Simulation summary

At the DD-PBE0 on HSE06 geometries level, a Tc atom occupying a Hf lattice site in monoclinic hafnium oxide (P2₁/c) (q = 0, S = 3/2, approximately C1 symmetry) shows a total spin-up minus spin-down population of the Hf atoms of 0.05 electrons, a total spin-up minus spin-down population of the O atoms of 0.52 electrons and a total spin-up minus spin-down population of the Tc atoms of 2.44 electrons.